First-principles data

* gas-phase reaction Ge(NHMe)4 → GeH(NHMe)3 + HN=CH2: r2SCAN-D4//PBE0-D3(BJ) (remark: not checked against measurements) molar enthalpy of reaction, Δ_rH_m, at 298 K 132.2 kJ/mol
* interstitial H near the interface of Si4O5N2 on Si(001), 8.2 Å into the Si from interface 2, bonded to 2 Si at charge +1, bonded to 1 Si at charge -1: HISS (remark: one site in one model; the same calculation in HSE06 missed its lab check) defect effective U parameter centered on charge state 0 -0.12 eV
* gas-phase ion-pair formation e⁻ + Si(OH)3(OEt) → Si(OH)2(OEt)⁺ + OH⁻ + e⁻: ωB97M-V//ωB97X-D3(BJ) (remark: not checked against measurements) thermochemical threshold Eth(0 K) 10.46 eV
* loss of one H atom from adsorbed CNH₂ to the Al/Ni-terminated NiAl(110) surface, leaving CNH* and H*: RPBE//rev-vdW-DF2 transition-state energy relative to the adsorbed reactant 1.63 eV